Computed values

Calculations on the reaction O-[C8H11O2Si]* + HfCp(NMe2)3 → O-Hf(C5H5)(NMe2)2* + [C8H11O2Si]NMe2 (HfCp(NMe2)3 = (cyclopentadienyl)tris(dimethylamido)hafnium) at a full inhibitor layer of trimethoxy(phenyl)silane (bound by SiPh(OMe)3 + H* → SiC8H11O2* + CH4O; 2.1 per nm²) on amorphous SiO2 with 4.1 OH/nm² (in-plane cell area 1.45 nm², pressure of the gas 10 Pa) with transition-state theory on rev-vdW-DF2//r²SCAN+rVV10 (remark: not checked against measurements; one patch of a glass that a learned potential made; the slab has a lower form; with estimated vibrations) yield a log10 of the site-normalized net reaction rate in s⁻¹ at 150 °C, with competing channels neglected of -31.4, a log10 of the site-normalized net reaction rate in s⁻¹ at 250 °C, with competing channels neglected of -26.7 and a log10 of the site-normalized net reaction rate in s⁻¹ at 350 °C, with competing channels neglected of -23.5.